Computed values

The (110) face of L10 iron palladium (P4/mmm, #123) (15.3-Å-thick slab) was studied in DFT-PBE, where its net spin moment equals 1.66 Bohr magnetons per atom.
Te substituting for Se (site 3 of 4) in NbMo3Se8 (Pmm2, #25) (1/16 substitution) was studied in rev-vdW-DF2 (remark: doubtful), where its DOS within ~0.4 eV of E_F equals 0.294 states/eV per atom.
VGe2Sb (R3m, #160) was studied in PET-OMAD-S (machine-learned potential), where its volume equals 19.1 Å³ per atom.
Within DFT-PBEsol, Hf2TaNbN4 (Pmm2, #25) is found to have a volume of 10.9 Å³ per atom.
MgZn3S4 (P3m1, #156) was studied in PET-MAD-S 1.6 (machine-learned potential), where its heat of formation equals -1.17 eV/atom.
A neutral Si monovacancy (site 2 of 4) in CoNiSi4 (P-1, #2) (36-atom simulation cell, with respect to the elemental phases) was studied in PET-OMat-S (machine-learned potential), where its formation energy E_f equals 1.89 eV.
Within HSE06@PBE, a sheet of 4H-SnS2 (P63mc) (3 layers) is found to have a VBM depth below vacuum of 7.21 eV. Measurements on SnS2 (P-3m1) find an ionisation energy of 6.44 eV (single crystal, 300 K, slight surface contamination, possible band bending, XPS).
The (0001) face of Sr3GaN3 (P6_3/m, #176) (13.4-Å-thick slab) was studied in HSE06@PBE, where its theoretical bandgap energy equals 1.58 eV.
Within PBE+D3, the (10-10) face of MgZn5O6 (P31m, #157) (9.7-Å-thick slab) is found to have a VBM depth below vacuum of 6.32 eV.
A two-dimensional structure of TaMoS4 (Cm, #8) (1-layer) was studied in PBE+D3(BJ), where its DOS within ~0.2 eV of E_F equals 0.445 states/eV per atom.
Within HSE06@PBE, a two-dimensional structure of Sb4Se3Te3 (Cm, #8) (2-layer) is found to have a theoretical bandgap energy of 0.61 eV. Experiment gives bulk Sb2Se1.5Te1.5 (alloy) an optical gap of 0.09 eV (optical properties).
Within PBE+D3(BJ), a neutral La monovacancy in CsLaS2 (R-3m, #166) (+2% biaxial strain in the (0001) plane of the ordered structure, 28-atom supercell, referenced to the pure elements) (remark: doubtful: it includes the strain energy of another functional's geometry) is found to have a formation energy E_f of 10.22 eV.
AgAuNi4Sn4 (Pm, #6) was studied in DFT (r2SCAN), where its heat of formation equals -0.13 eV/atom.
Within DFT-PBEsol, the (10-10) face of Na3As-type lithium phosphide (3.6-Å-thick slab) is found to have a theoretical bandgap energy of 0.87 eV.
A (11-20) surface slab of InAlP2 (~8 Å thick ({110} of the parent cubic lattice)) was studied in DFT (r2SCAN), where its theoretical minimum direct band gap equals 2.080 eV.
A (100) surface slab of WMoSi4 (film thickness ca. 8 Å, Miller indices {001} in the underlying tetragonal lattice, As substitution at the outermost Si positions) was studied in DFT-PBEsol, where its ⟨d_NN⟩ equals 2.613 Å, its thickness t measured between outermost atomic centres equals 6.774 Å and its distance from a substituted site to the nearest host atom in the film equals 2.672 Å.